HSE06 ΔSCF run on SiO2 on the polar faces of GaN, Si atom (bonded to 4 O at 1.61 to 1.64 Å; 6.1 Å into the amorphous SiO2 from the interface at the N face (000-1) of GaN) (the higher in binding energy of 2 such) in a stack (remark: atoms' shifts narrowly missed their lab check; one small model of the interface; the frozen core made Si's shifts 12% too large in test molecules) finished: core-level Si 2p binding-energy shift (relative to the mean line inside the amorphous SiO2) = 0.13 eV